Computed values

1. tetragonal PbBi2Nb2O9: r2SCAN meta-GGA formation energy -2.13 eV/atom
2. gold indium oxide (AuIn3O6) (space group P-1, No. 2): r2SCAN meta-GGA formation energy -1.40 eV/atom